Simulation summary

adsorbed Cl atom on Si-terminated tetragonal WSi2(112) in the presence of preadsorbed O (14.5 atoms nm⁻²), supercell area of 1.24 nm²
functional: rev-vdW-DF2
remark: this method missed its lab check on clean surfaces; the surface itself rearranges; the layer rearranges into a higher form than its reference, and a lower one may exist; the layer has a lower arrangement that the search missed; may include a further rebuilding of the surface
adsorption energy (negative if bound): -3.92 eV
change in adsorption energy from the clean surface (positive if weaker): -0.10 eV

amorphous SiO2 with 1.4 free OH per nm², one impact of a neutral 5 eV Cl atom, incident along the normal, aimed at a point 0.1 Å from the highest Si atom, on a line that passes 1.28 Å from O at the top and 1.96 Å from H 0.1 Å above the top, slab at 0 K
functional: r²SCAN molecular dynamics
remark: the total energy wasn't well conserved; one trajectory, not a mean; a learned potential made the glass
kinetic energy of the atoms that stay (at the run's end, after 477 fs): 1.51 eV
gain in potential energy (at the run's end, after 477 fs): 1.22 eV
energy carried off by the damping that stands for the surrounding solid (at the run's end, after 477 fs): 2.43 eV